First-principles data

We ran r2SCAN ΔSCF on the (Be$_{\mathrm{Ga}}$ + In$_{\mathrm{Ga}}$) complex in wurtzite GaN (charge -1, atom: Be with 4 N at 1.78 to 1.85 Å, part of the defect) (remark: such values missed their lab check, which had only other elements) and found that its Be 1s BE shift referenced to the beryllium-on-gallium defect with charge -1 is -0.08 eV. We ran PBEsol ΔSCF on r2SCAN geometries on the (Be$_{\mathrm{Si}}$ + F$_{\mathrm{i}}$) complex in 4H-SiC (4H polytype, charge -1, on the Si site with 4 C at 1.89 to 1.90 Å, atom: Be with 1 F at 1.54 Å and 3 C at 1.80 to 1.87 Å, part of the defect) (remark: such values missed their lab check, which had only other elements) and found that its Be 1s BE shift referenced to the beryllium-on-silicon defect with charge -2 is 1.04 eV.